Simulation summary

With PBE, we obtain for a neutral Mn vacancy in VMnB4 (Pmmm) (24-atom cell) a mean radial displacement of the defect's first coordination shell (positive outward) of -0.034 Å and a maximum host-atom displacement Δr_max of 0.056 Å. Calculations on a neutral missing magnesium atom (VMg) in Sn2CdMgO6 (R3) (40-atom simulation cell) with PBEsol yield a mean radial displacement of the defect's first coordination shell (positive outward) of 0.121 Å and a maximum host-atom displacement Δr_max of 0.152 Å. With r2SCAN, we obtain for a neutral missing aluminum atom (VAl) in B8 aluminum arsenide (72-atom simulation cell) a mean radial displacement of the defect's first coordination shell (positive outward) of 0.044 Å and a maximum host-atom displacement Δr_max of 0.259 Å. Calculations on a neutral missing magnesium atom (VMg) in Zn2MgTe3 (Pmm2) (24-atom simulation cell) with PBE yield a mean radial displacement of the defect's first coordination shell (positive outward) of -0.195 Å and a maximum host-atom displacement Δr_max of 0.260 Å. With PBEsol, we obtain for a neutral Ca-on-Li antisite (next to 3 Li and 3 Si) in Li4CaMgSi2 (R3m) (32-atom cell) a mean radial displacement of the defect's first coordination shell (positive outward) of 0.186 Å and a maximum host-atom displacement Δr_max of 0.272 Å. Calculations on a neutral missing zinc atom (VZn) (site 2 of 3) in Zn5Cd (P-6m2) (24-atom simulation cell) with r2SCAN yield a mean radial displacement of the defect's first coordination shell (positive outward) of -0.076 Å and a maximum host-atom displacement Δr_max of 0.261 Å. With r2SCAN, we obtain for a neutral missing lutetium atom (VLu) in fluorite-type lutetium dihydride (Fm-3m) (24-atom simulation cell) a mean radial displacement of the defect's first coordination shell (positive outward) of 0.178 Å and a maximum host-atom displacement Δr_max of 0.178 Å. Calculations on a neutral missing niobium atom (VNb) in TiNbS4 (P-6m2) (24-atom simulation cell) with r2SCAN+D3(BJ) yield a mean radial displacement of the defect's first coordination shell (positive outward) of 0.074 Å and a maximum host-atom displacement Δr_max of 0.088 Å.